Formula & Symmetry & System & Theory & Energy relative to the Im-3m order [meV/atom] \\
\hline
PdCo$_{3}$Fe$_{4}$ & P4/mmm & ordered, space group P4/mmm, 50% unlike pairs & SevenNet-l3i5 (machine-learned potential) & -98.09 \\
ordered Cs$_{0.25}$Rb$_{0.75}$Au & P4/mmm & ordered, space group P4/mmm, 33% unlike pairs & LDA & -4.425 \\